Calculated properties

r2SCAN gives the lanthanum manganese carbide LaMn2C2 (space group Fddd, orthorhombic) a density of states at the Fermi level of 0.52 per eV per atom.

r2SCAN+rVV10 predicts that Sr2ScZrAs4 (space group P2/m) has an imaginary part of the dielectric constant due to interband transitions at 3 eV of 5.1 and an imaginary part of the dielectric constant due to interband transitions at 5 eV of 9.7.

r2SCAN predicts that La2GaAl (space group P21/m) has a ⟨q_Bader⟩(La) of 1.21 e, a ⟨q_Bader⟩(Ga) of -1.81 e and a ⟨q_Bader⟩(Al) of -0.61 e.

HSE06 gives SrCuScSeS2 (space group Cmcm, orthorhombic) a computed min. direct gap of 1.87 eV and a computed band gap with SOC of 1.70 eV.